Simulation summary

Within GFN1-xTB (tight binding), Ga2In4P5As (space group No. 156) (uniaxial [1-100] strain of +3%) is found to have a mean atomic volume of 25.3 Å^3/atom.
HfCdF6 (space group No. 123) (P4/mmm atomic arrangement with 33% mixed pairs) was studied in mTASK, where its strong-absorption onset (α = 10 μm⁻¹) equals 8.140 eV, its reflectance at 589 nm equals 1.861 %, its index of refraction at 589 nm equals 1.316, its imaginary part of the refractive index at 589 nm equals 0.000, its index of refraction at 193 nm equals 1.402 and its imaginary part of the refractive index at 193 nm equals 0.001.
Within HISS, HfTiVN4 (space group Cmc21) is found to have a calculated energy gap of 0.00 eV.
Within OFR2, Sn2Ag2Sr (space group No. 129) (remark: doubtful) is found to have a mean density of states in a window of roughly ±0.2 eV centred on EF of 0.483 states/eV per atom.
Within DFT-HSE06, AuCsSe2 (space group No. 127) is found to have a calculated energy gap of 1.84 eV.
Within DFT-r2SCAN, Mn2Ga2AlIn (space group Pmm2) (Pmm2 order with 0% unlike pairs) (remark: doubtful) is found to have an energy relative to the ordered Amm2 structure of -1.493 meV atom⁻¹.
Hg2Pb2SSe3 (space group No. 160) was studied in SG4, where its mean atomic volume equals 32.0 Å^3/atom.
Mo14NbCu (space group No. 65) was studied in WC, where its mean density of states in a window of roughly ±0.4 eV centred on EF equals 0.692 states/eV per atom.
Within DFT-PBEsol, TlRuCrO6 (space group P312) is found to have a net magnetization of 0.11 μB per atom.
Within PET-OMat-S (machine-learned potential), TiZnAl (space group P63/mmc) is found to have a mean atomic volume of 15.6 Å^3/atom.
Within rev-vdW-DF2, Pt3TcO6 (space group No. 65) (-1.5% biaxial strain parallel to (010)) is found to have a mean density of states in a window of roughly ±0.2 eV centred on EF of 0.511 states/eV per atom, a strain energy of 4.978 meV atom⁻¹ and a mean biaxial stress (tension positive) of -4.419 GPa.
SnZrSr2O6 (space group No. 12) was studied in rigid-ion Morse (force field) (remark: without LO-TO splitting), where its ω_max(Γ) equals 899 1/cm.